DFT results

When the reaction O-H* + Ru(tmm)(CO)3 → O-Ru(CO)3(tmm·H)* (Ru(tmm)(CO)3 = tricarbonyl(trimethylenemethane)ruthenium) at a full inhibitor layer of butanal (bound by butanal + H* → C4H9O*; 3.0 per nm²), less one molecule per cell, on hydroxylated monoclinic ZrO2(-111), with 4.5 bridging OH per nm² (1.33 nm² cell, gas at 10 Pa) is calculated with transition-state theory on r2SCAN+rVV10 (remark: not checked against measurements; from a constrained structure, not a true saddle; the product can fall back, so it assumes a further step that takes 1 s; the true top may be higher; with estimated vibrations), the common logarithm of the net per-site reaction rate in s⁻¹ at 150 °C, competition from other reactions ignored is -7.3, the common logarithm of the net per-site reaction rate in s⁻¹ at 250 °C, competition from other reactions ignored is -8.5 and the common logarithm of the net per-site reaction rate in s⁻¹ at 350 °C, competition from other reactions ignored is -9.3.
We ran transition-state theory on HSE06-D3(BJ)//r2SCAN+rVV10 on the reaction C4H9S* → C4H8 + SH* at a full inhibitor layer of butanethiol (bound by BuSH + OH* → C4H9S* + H2O; 5.6 per nm²) on Cu2O(100) with 5.6×10¹⁴ cm⁻² bridging OH (copper native oxide model) (1.43 nm² periodic slab model) (remark: r2SCAN+rVV10 missed its lab check on layers' densities and losses) and found that its common logarithm of the net per-site reaction rate in s⁻¹ at 150 °C, competition from other reactions ignored is -20.5, its common logarithm of the net per-site reaction rate in s⁻¹ at 250 °C, competition from other reactions ignored is -14.1, its common logarithm of the net per-site reaction rate in s⁻¹ at 350 °C, competition from other reactions ignored is -9.7 and its common logarithm of the net per-site reaction rate in s⁻¹ at 450 °C, competition from other reactions ignored is -6.5.
We ran transition-state theory on optB88-vdW//r2SCAN+rVV10 on the reaction [C5H7O2]* + HfCp(OMe)3 → OMe* + [C5H7O2]Hf(C5H5)(OMe)2 (HfCp(OMe)3 = (cyclopentadienyl)trimethoxohafnium) at a full inhibitor layer of acetylacetone (enol) (bound by Hacac + NH2* → C5H7O2* + NH3; 3.4 per nm²), less one molecule per cell, on amorphous Si3N4 surface with 4.3 NH2 nm⁻² and 4.3 NH nm⁻² (1.16 nm² supercell, gas pressure 10 Pa) (remark: not checked against measurements; an unconfirmed saddle; its edge-sharing tetrahedra may be unusually reactive; one patch of a glass that a learned potential made; the slab has a lower form; with estimated vibrations) and found that its common logarithm of the net per-site reaction rate in s⁻¹ at 150 °C, competition from other reactions ignored is -26.3, its common logarithm of the net per-site reaction rate in s⁻¹ at 250 °C, competition from other reactions ignored is -22.4 and its common logarithm of the net per-site reaction rate in s⁻¹ at 350 °C, competition from other reactions ignored is -19.7.
We ran transition-state theory on ωB97M-V//r2SCAN+rVV10 on the reaction O-H* + SiHCl3 → O-SiHCl2* + HCl on amorphous Si2N2O with 1.7 NH2, 3.4 OH and 3.4 NH per nm² (1.18 nm² cell, gas at 10 Pa) (remark: r2SCAN+rVV10 missed its lab check on sticking probabilities; includes a surface proton's move; its edge-sharing tetrahedra may be unusually reactive; one patch of a glass that a learned potential made; the adsorbed by-product has given its proton to another atom; the slab has a lower form) and found that its common logarithm of the net per-site reaction rate in s⁻¹ at 150 °C, competition from other reactions ignored is 0.0, its common logarithm of the net per-site reaction rate in s⁻¹ at 250 °C, competition from other reactions ignored is -0.3, its common logarithm of the net per-site reaction rate in s⁻¹ at 350 °C, competition from other reactions ignored is -0.5 and its common logarithm of the net per-site reaction rate in s⁻¹ at 450 °C, competition from other reactions ignored is -0.7.
When the reaction MoOCl3* + H2 → MoHCl3(OH)* (with further changes of bonds) on a-HfO2 (6.7 OH/nm²) after dissociative adsorption of MoOCl4 into MoOCl3* and Cl* (1.19 nm² supercell, gas pressure 10 Pa) is calculated with transition-state theory on r2SCAN+rVV10 (remark: not checked against measurements; one patch of a glass that a learned potential made; other bonds change too; the precursor's own reaction is doubtful; the product can fall back, so it assumes a further step that takes 1 s; the reference surface relaxed to a lower form; with estimated vibrations), the common logarithm of the net per-site reaction rate in s⁻¹ at 150 °C, competition from other reactions ignored is -18.6, the common logarithm of the net per-site reaction rate in s⁻¹ at 250 °C, competition from other reactions ignored is -14.6, the common logarithm of the net per-site reaction rate in s⁻¹ at 350 °C, competition from other reactions ignored is -13.2 and the common logarithm of the net per-site reaction rate in s⁻¹ at 450 °C, competition from other reactions ignored is -13.0.
When the reaction CH3O3S* + H2 → MeSO3H + H* at a full inhibitor layer of methanesulfonic acid (bound by MeSO3H + OH* → CH3SO3* + H2O; 3.4 per nm²) on a-SiO2 (4.1 OH/nm²) (1.45 nm² supercell, gas pressure 10 Pa) is calculated with transition-state theory on optB88-vdW//r2SCAN+rVV10 (remark: r2SCAN+rVV10 missed its lab check on layers' densities and losses; one patch of a glass that a learned potential made; the loss may only thin the layer; the slab has a lower form), the common logarithm of the net per-site reaction rate in s⁻¹ at 150 °C, competition from other reactions ignored is -18.8, the common logarithm of the net per-site reaction rate in s⁻¹ at 250 °C, competition from other reactions ignored is -14.8, the common logarithm of the net per-site reaction rate in s⁻¹ at 350 °C, competition from other reactions ignored is -12.1 and the common logarithm of the net per-site reaction rate in s⁻¹ at 450 °C, competition from other reactions ignored is -10.1.
When the reaction Ru(tmm)(CO)3 → Ru(tmm)(CO)2* + CO* (Ru(tmm)(CO)3 = tricarbonyl(trimethylenemethane)ruthenium) at a full inhibitor layer of trimethoxy(propyl)silane (bound by Si(nPr)(OMe)3 → SiC6H15O3* + ½ H2; 1.9 per nm²), less one molecule per cell, on bare Ru(0001) (1.57 nm² cell, gas at 10 Pa) is calculated with transition-state theory on optB88-vdW//r2SCAN+rVV10 (remark: not checked against measurements; other bonds change too; with estimated vibrations), the common logarithm of the net per-site reaction rate in s⁻¹ at 150 °C, competition from other reactions ignored is 4.2, the common logarithm of the net per-site reaction rate in s⁻¹ at 250 °C, competition from other reactions ignored is 4.2 and the common logarithm of the net per-site reaction rate in s⁻¹ at 350 °C, competition from other reactions ignored is 4.1.
We ran transition-state theory on rev-vdW-DF2//r2SCAN+rVV10 on the reaction HfI4 → HfI3* + I* at a full inhibitor layer of butanethiol (bound by BuSH → C4H9* + S* + ½ H2; 2.7 per nm²) on bare (110) face of tungsten (1.48 nm² supercell, gas pressure 10 Pa) (remark: not checked against measurements; from a constrained structure, not a true saddle; the inhibitors move aside, over an unknown barrier; the product can fall back, so it assumes a further step that takes 1 s; the top may be a constrained point on the way into the layer; with estimated vibrations) and found that its common logarithm of the net per-site reaction rate in s⁻¹ at 150 °C, competition from other reactions ignored is -2.6, its common logarithm of the net per-site reaction rate in s⁻¹ at 250 °C, competition from other reactions ignored is -3.0 and its common logarithm of the net per-site reaction rate in s⁻¹ at 350 °C, competition from other reactions ignored is -4.7.
We ran transition-state theory on optB88-vdW//r2SCAN+rVV10 on the reaction O-H* + Ru(EtCp)2 → O-Ru(EtCp)* + EtCpH (Ru(EtCp)2 = bis(ethylcyclopentadienyl)ruthenium) at a full inhibitor layer of ethanol (bound by EtOH + OH* → C2H5O* + H2O; 5.4 per nm²), less one molecule per cell, on a-Al2O3 (7.2 OH/nm²) (1.11 nm² supercell, gas pressure 10 Pa) (remark: not checked against measurements; no saddle was found; one patch of a glass that a learned potential made; the products lie above the transition state; the slab has a lower form; with estimated vibrations) and found that its common logarithm of the net per-site reaction rate in s⁻¹ at 150 °C, competition from other reactions ignored is -18.6, its common logarithm of the net per-site reaction rate in s⁻¹ at 250 °C, competition from other reactions ignored is -15.5 and its common logarithm of the net per-site reaction rate in s⁻¹ at 350 °C, competition from other reactions ignored is -13.4.
When the reaction MoOCl4 → MoOCl3* + Cl* at a full inhibitor layer of butylphosphonic acid (bound by BuPO3H2 → PC4H10O3* + ½ H2; 5.9 per nm²) on bare (110) face of molybdenum (1.54 nm² supercell, gas pressure 10 Pa) is calculated with transition-state theory on r2SCAN+rVV10 (remark: not checked against measurements; each molecule is taken to wait as the bound ion; from a constrained structure, not a true saddle; the adsorbed precursor is ionized, so this holds only at about one per cell; the final products' energy is unknown; with estimated vibrations), the common logarithm of the net per-site reaction rate in s⁻¹ at 250 °C, competition from other reactions ignored is -55.3, the common logarithm of the net per-site reaction rate in s⁻¹ at 400 °C, competition from other reactions ignored is -40.3 and the common logarithm of the net per-site reaction rate in s⁻¹ at 550 °C, competition from other reactions ignored is -32.2.
When the reaction HfI4 → HfI3* + I* at a full inhibitor layer of 3-hexyne (bound by hexyne → C6H9* + ½ H2; 2.7 per nm²), less one molecule per cell, on bare (111) face of copper (1.48 nm² supercell, gas pressure 10 Pa) is calculated with transition-state theory on r2SCAN+rVV10 (remark: not checked against measurements; the inhibitors move aside, over an unknown barrier; with estimated vibrations), the common logarithm of the net per-site reaction rate in s⁻¹ at 150 °C, competition from other reactions ignored is 3.9, the common logarithm of the net per-site reaction rate in s⁻¹ at 250 °C, competition from other reactions ignored is 3.7 and the common logarithm of the net per-site reaction rate in s⁻¹ at 350 °C, competition from other reactions ignored is 3.4.
We ran transition-state theory on optB88-vdW//r2SCAN+rVV10 on the reaction RuCp2 → C10H9Ru* + H* (by C-H scission, on the surface's metal atoms; RuCp2 = bis(cyclopentadienyl)ruthenium) at a full inhibitor layer of pyridine (bound by pyridine → C5H4N* + ½ H2; 4.5 per nm²), less one molecule per cell, on TiN(100) (clean surface) (1.78 nm² supercell, gas pressure 10 Pa) (remark: not checked against measurements; a higher saddle may lie on the way; assumes that the H is carried off; from a constrained structure, not a true saddle; other bonds change too; the inhibitors move aside, over an unknown barrier; with estimated vibrations) and found that its common logarithm of the net per-site reaction rate in s⁻¹ at 150 °C, competition from other reactions ignored is -31.2, its common logarithm of the net per-site reaction rate in s⁻¹ at 250 °C, competition from other reactions ignored is -25.2 and its common logarithm of the net per-site reaction rate in s⁻¹ at 350 °C, competition from other reactions ignored is -21.1.
We ran transition-state theory on rev-vdW-DF2//r2SCAN+rVV10 on the reaction O-[C4H12NSi]* + HfCl4 → O-HfCl3* + [C4H12NSi]Cl* at a full inhibitor layer of bis(dimethylamino)dimethylsilane (bound by SiMe2(NMe2)2 + H* → SiC4H12N* + C2H7N; 2.0 per nm²), less one molecule per cell, on amorphous TiO2 with 4.1 OH per nm² (1.46 nm² cell, gas at 10 Pa) (remark: not checked against measurements; a higher saddle may lie on the way; one patch of a glass that a learned potential made; the product can fall back, so it assumes a further step that takes 1 s; with estimated vibrations) and found that its common logarithm of the net per-site reaction rate in s⁻¹ at 150 °C, competition from other reactions ignored is -11.3, its common logarithm of the net per-site reaction rate in s⁻¹ at 250 °C, competition from other reactions ignored is -9.2 and its common logarithm of the net per-site reaction rate in s⁻¹ at 350 °C, competition from other reactions ignored is -9.1.
We ran transition-state theory on rev-vdW-DF2//r2SCAN+rVV10 on the reaction Si-H* + SiHCl3 → Si-SiHCl2* + HCl on H-passivated Si(100)-2×1 with each dimer atom bonded to one H (1.18 nm² supercell, gas pressure 10 Pa) (remark: this method missed its lab check on sticking probabilities; with estimated vibrations) and found that its common logarithm of the net per-site reaction rate in s⁻¹ at 150 °C, competition from other reactions ignored is -17.5, its common logarithm of the net per-site reaction rate in s⁻¹ at 250 °C, competition from other reactions ignored is -14.1, its common logarithm of the net per-site reaction rate in s⁻¹ at 350 °C, competition from other reactions ignored is -11.7 and its common logarithm of the net per-site reaction rate in s⁻¹ at 450 °C, competition from other reactions ignored is -10.0.